{"formula": "Y2ScAlO6", "sg": "P-6m2, #187", "xc": "MACE-MPA-0 (machine-learned potential)", "E_form [eV per atom]": -3.52}
{"formula": "IrPt", "sg": "Pmmn, #59", "xc": "MACE-MPA-0 (machine-learned potential)", "E_form [eV per atom]": 0.05}
{"formula": "Ga4Al3N4P3", "sg": "Cm, #8", "xc": "PET-MAD-S 1.6+D3(BJ) (machine-learned potential)", "E_form [eV per atom]": -0.70}
{"formula": "GaAlO3", "sg": "Cm, #8", "xc": "r2SCAN meta-GGA", "remark": "doubtful: it includes the strain energy of another functional's geometry", "E_form [eV per atom]": -2.67}